| compound | system | method | remark | Al solution energy referenced to α-Al2O3 and m-ZrO2 [eV per Al] | doping-induced shift of the dopant-side vacuum level relative to the far-side vacuum level [eV] |
|---|---|---|---|---|---|
| a free-standing (001) film of 6 cation layers cut from antipolar orthorhombic (Pbca) ZrO2 | indexed on a 10.1 × 5.3 × 5.1 Å cell, bare, doped with 2 Al for Zr and 1 O vacancy per 53 Å² cell, dopants in the second cation layer | PBEsol on r2SCAN+rVV10 geometries | not checked against measurements; includes a lasting rearrangement of the host | 0.507 | 1.02 |